Simulation summary

Q: What does r2SCAN shifted to the HSE06 gap give for trigonal LaTiSbO₆ [P3̄1c, no. 163]?
A: The no(589 nm) is 2.05 and the refractive index at 589 nm for light polarized along c is 1.98.

Q: What does r2SCAN+U shifted to the HSE06 gap give for monoclinic Fe₃(PO₄)₂·4H₂O [P2₁/c, no. 14]?
A: The n(589 nm) nearly ⊥ bc is 1.67, the refractive index n along [010] at λ = 589 nm is 1.68 and the principal refractive index at 589 nm (axis inclined 7° to c) is 1.70.
Experiment gives Fe3(PO4)2·4H2O (P21/c) a refractive index of 1.675 (ludlamite, at 589 nm, single tabulated value).

Q: What does r2SCAN shifted to the HSE06 gap give for rhombohedral CsIF₆ [R3̄, no. 148]?
A: The no(589 nm) is 1.68 and the refractive index at 589 nm for light polarized along c is 1.69.

Q: What does r2SCAN shifted to the HSE06 gap + SOC give for hexagonal KSnBi [P6₃mc, no. 186]?
A: The no(589 nm) is 4.20 and the refractive index at 589 nm for light polarized along c is 3.02.

Q: What does r2SCAN shifted to the HSE06 gap give for scheelite-type YAsO4 [I41/a]?
A: The no(589 nm) is 1.90 and the refractive index at 589 nm for light polarized along c is 1.87.

Q: What does r2SCAN+rVV10 shifted to the HSE06 gap give for tetragonal CsPbI₂Br [I4/mcm, no. 140]?
A: The no(589 nm) is 2.58 and the refractive index at 589 nm for light polarized along c is 2.35.

Q: What does r2SCAN+U+rVV10 shifted to the HSE06 gap give for HgFe2Br8 [C2/m]?
A: The refractive index n along [010] at λ = 589 nm is 2.16, the principal refractive index at 589 nm (axis inclined 15° to c) is 2.36 and the refractive index at 589 nm for light polarized at 18° to a is 2.41.

Task: estimate the r2SCAN+rVV10 shifted to the HSE06 gap result for orthorhombic K₄BaBr₆ [Cmcm, no. 63].
Answer: RI at 589 nm (along a) 1.71, refractive index n along [010] at λ = 589 nm 1.69 and refractive index at 589 nm for light polarized along c 1.69

Task: estimate the r2SCAN shifted to the HSE06 gap + SOC result for tetragonal BaPb₂IF₅ [P4/nmm, no. 129].
Answer: no(589 nm) 2.14 and refractive index at 589 nm for light polarized along c 2.04

Q: What does r2SCAN+U shifted to the HSE06 gap give for TbMn2O5 [Pbam]?
A: The RI at 589 nm (along a) is 2.24, the refractive index n along [010] at λ = 589 nm is 2.39 and the refractive index at 589 nm for light polarized along c is 2.43.

Q: What does r2SCAN shifted to the HSE06 gap give for rhombohedral AgMg₂PuO₆ [R3, no. 146]?
A: The no(589 nm) is 3.91 and the refractive index at 589 nm for light polarized along c is 4.79.

Q: What does r2SCAN+rVV10 shifted to the HSE06 gap give for RbVCl6 [C2/m]?
A: The RI at 589 nm (along a) is 3.01, the index of refraction at 589 nm for light polarized perpendicular to the ab-plane is 3.01 and the refractive index n along [010] at λ = 589 nm is 3.22.

Q: What does r2SCAN shifted to the HSE06 gap give for BaSrH4 [P4/mmm]?
A: The no(589 nm) is 1.88 and the refractive index at 589 nm for light polarized along c is 1.89.

Q: What does r2SCAN shifted to the HSE06 gap give for tetragonal ErAsO₄ [I4₁/amd, no. 141]?
A: The no(589 nm) is 1.78 and the refractive index at 589 nm for light polarized along c is 1.88.

Q: What does r2SCAN+U shifted to the HSE06 gap give for tetragonal NiCoCrO₄ [P4₁22, no. 91]?
A: The no(589 nm) is 3.13 and the refractive index at 589 nm for light polarized along c is 3.03.

Q: What does r2SCAN+U shifted to the HSE06 gap give for monoclinic Na₂Mn(CO₃)(PO₄) [P2₁/m, no. 11]?
A: The refractive index at 589 nm for light polarized at 13° to a is 1.63, the refractive index n along [010] at λ = 589 nm is 1.83 and the principal refractive index at 589 nm (axis inclined 14° to c) is 1.93.